According to r2SCAN+U, CoAcF₆ (C2/m) has a magnitude of the Co spin magnetic moment with spin-orbit coupling of 3.12 μ_B.
At the DFT-r2SCAN level, Cu₂AsPO₇ (Cm) shows a me* along b of 3.3 m₀, an electron effective mass at 10° from the normal to the bc plane of 6.6 m₀ and an electron effective mass along a direction 10° from [001] of 22 m₀.
At the DFT-r2SCAN level, Na3Tl3PdO8 (R-3m) shows an effective mass of electrons of 0.43 m₀.
At the DFT-r2SCAN level, Gd4IrIn (F-43m) (remark: metallic, and in good metals electrons carry most of the heat) shows a B/G of 2.28, a speed of longitudinal sound waves of 3.29 km s⁻¹, a vt of 1.73 km s⁻¹, a Debye sound velocity vD of 1.94 km s⁻¹, a TD of 192 K and a theoretical minimum κL of 0.42 W/(m K).
At the DFT-r2SCAN level, CaSnN2 (I-42d) shows a splitting of the top two valence bands of 0.47 eV.
At the DFT-r2SCAN level, Bi₂Au₃Pd₄ (C2/m) shows a number of electrons in occupied 6p states per Bi atom of 3.1 and an occupied Bi 6p band center relative to the Fermi level of -4.17 eV.
According to DFT-r2SCAN, Mo2N (I41/amd) has a mean Bader basin volume V_Bader of Mo of 13.6 Å³ and a mean Bader basin volume V_Bader of N of 8.6 Å³.
At the DFT-r2SCAN level, Zr2Ni9In (P4/mmm) shows a shortest Zr–Ni bond length of 2.60 Å, a nearest-neighbour Ni–Ni distance of 2.61 Å and a shortest Ni–In bond length of 2.62 Å.
According to DFT-r2SCAN, Al₄Pd₂IrSr (R3̄m) has a DOS at the Fermi level of 0.46 per eV per atom.
According to r2SCAN+rVV10, YbMn2Sb2 (P-3m1) has an average partial charge on ytterbium by Bader partitioning of 1.42 e, an average partial charge on manganese by Bader partitioning of 0.71 e and an average partial charge on antimony by Bader partitioning of -1.42 e.
At the r2SCAN+rVV10 level, PdTl₂Cl₄ (P4/mmm) shows a 11 component of the elastic stiffness tensor in Voigt notation of 33.5 GPa, a 12 component of the elastic stiffness tensor in Voigt notation of 7.6 GPa, a 13 component of the elastic stiffness tensor in Voigt notation of 16.2 GPa, a 33 component of the elastic stiffness tensor in Voigt notation of 29.3 GPa, a 44 component of the elastic stiffness tensor in Voigt notation of 10.5 GPa and a 66 component of the elastic stiffness tensor in Voigt notation of 8.4 GPa.
At the DFT-r2SCAN level, Pd₅CaB₂ (Immm) shows a number of electrons in occupied 4d states per Pd atom of 9.3, an occupied Pd 4d band center relative to the Fermi level of -3.47 eV, a number of electrons in occupied 2p states per B atom of 2.3 and an occupied B 2p band center relative to the Fermi level of -4.34 eV.